## trigonal PbSiAs2 (space group No. 156)
PBEsol+D3(BJ)+SOC results
remark: doubtful: it includes the strain energy of another functional's geometry
ΔEf: 0.2 eV/atom

## Cs4RbF5 (space group C2/m)
PBE results
ΔEf: -2.6 eV/atom

## trigonal B2CTe (space group No. 156)
LAK results
remark: doubtful: it includes the strain energy of another functional's geometry
ΔEf: 0.9 eV/atom

## SnGeS2, atomically thin sheet
LDA results
remark: doubtful: it includes the strain energy of another functional's geometry
ΔEf: -0.4 eV/atom

## tetragonal Pd2NCl (space group No. 77)
SevenNet-l3i5 (machine-learned potential) results
ΔEf: 0.4 eV/atom

## tetragonal VNbO4 (space group No. 109), ferromagnetic
RPBE results
remark: doubtful: it includes the strain energy of another functional's geometry
ΔEf: -2.3 eV/atom

## rhombohedral ZnGaAl (space group No. 166)
RPBE results
remark: doubtful: it includes the strain energy of another functional's geometry
ΔEf: 0.2 eV/atom

## Ge3Si3N8 (space group C2)
PBEsol results
remark: doubtful
ΔEf: -0.6 eV/atom

## SnWO5 (space group Pm)
PBE results
ΔEf: -1.7 eV/atom

## TaSiC2 (space group P3m1)
PET-OMAD-S (machine-learned potential) results
ΔEf: 0.0 eV/atom

## tetragonal Ni4GaAl3 (space group No. 123)
PBEsol results
ΔEf: -0.6 eV/atom

## monoclinic TaSi3C2Ge2 (space group No. 6)
r2SCAN results
remark: doubtful: it includes the strain energy of another functional's geometry
ΔEf: 0.1 eV/atom

## Pb3ZnS4 (space group R-3m)
PET-MAD-S 1.6 (machine-learned potential) results
ΔEf: -0.7 eV/atom

## NaLaTi2O6 (space group P4/mmm)
SevenNet-l3i5 (machine-learned potential) results
ΔEf: -3.0 eV/atom

## trigonal Al2NP (space group No. 156)
PET-MAD-S 1.6 (machine-learned potential) results
ΔEf: -0.8 eV/atom

## Sb6SSe4Te4, atomically thin sheet
PBEsol results
ΔEf: -0.2 eV/atom

## orthorhombic NbW (space group No. 65)
LDA results
ΔEf: -0.1 eV/atom

## Sn2SO3 (space group R-3m)
LAK results
remark: doubtful: it includes the strain energy of another functional's geometry
ΔEf: -1.4 eV/atom

## rhombohedral LaBi2AlO6 (space group No. 146)
PBEsol results
remark: doubtful: it includes the strain energy of another functional's geometry
ΔEf: -2.0 eV/atom

## Au2In (space group P63/mmc)
PBEsol results
remark: doubtful: it includes the strain energy of another functional's geometry
ΔEf: -0.1 eV/atom

## rhombohedral Li2TaNbO6 (space group No. 146)
PBEsol results
remark: doubtful: it includes the strain energy of another functional's geometry
ΔEf: -2.7 eV/atom

## rhombohedral In2GaAlO6 (space group No. 146)
PBEsol results
ΔEf: -2.1 eV/atom

## trigonal Al6NP3Sb2 (space group No. 156)
PBE results
ΔEf: -0.3 eV/atom

## orthorhombic HfZr2TiS8 (space group No. 38)
PBEsol results
ΔEf: -1.4 eV/atom